Q: What does r2SCAN+rVV10 give for triclinic TlRbBr<sub>3</sub> (P-1)?
A: The mass density is 5.37 g/cm3 and the energy of cohesion is 2.70 eV atom⁻¹.

Q: What does r2SCAN meta-GGA give for rhombohedral Cu<sub>3</sub>IrEu<sub>2</sub> (R-3m)?
A: The mass density is 10.88 g/cm3, the energy relative to competing phases is -15 meV atom⁻¹, the energy of cohesion is 4.13 eV atom⁻¹ and the electronic density of states at the Fermi level N(E<sub>F</sub>) is 0.44 per eV per atom.

Task: estimate the r2SCAN+rVV10 result for orthorhombic KRbS (Pnma).
Answer: mass density 2.74 g/cm3, energy relative to competing phases -22 meV atom⁻¹ and energy of cohesion 2.88 eV atom⁻¹

Task: estimate the r2SCAN meta-GGA result for hexagonal CuNiCo<sub>4</sub> (P-6).
Answer: mass density 9.17 g/cm3, energy relative to competing phases 87 meV atom⁻¹, energy of cohesion 4.50 eV atom⁻¹ and electronic density of states at the Fermi level N(E<sub>F</sub>) 0.65 per eV per atom

Task: estimate the r2SCAN meta-GGA result for MoPt2-type VPt2 (Immm).
Answer: mass density 16.95 g/cm3 and electronic density of states at the Fermi level N(E<sub>F</sub>) 0.65 per eV per atom

Q: What does r2SCAN meta-GGA give for ThNiPt2 (Pnma)?
A: The mass density is 15.77 g/cm3, the energy relative to competing phases is 49 meV atom⁻¹, the energy of cohesion is 6.44 eV atom⁻¹ and the electronic density of states at the Fermi level N(E<sub>F</sub>) is 0.53 per eV per atom.

Q: What does r2SCAN+rVV10 give for trigonal Fe<sub>4</sub>Cs<sub>6</sub>O<sub>7</sub>Te<sub>2</sub> (P-3m1)?
A: The mass density is 5.09 g/cm3 and the energy of cohesion is 4.18 eV atom⁻¹.

Task: estimate the r2SCAN meta-GGA result for Sr2OsIr3 (P63/mmc).
Answer: mass density 13.78 g/cm3, energy of cohesion 5.66 eV atom⁻¹ and electronic density of states at the Fermi level N(E<sub>F</sub>) 1.082 per eV per atom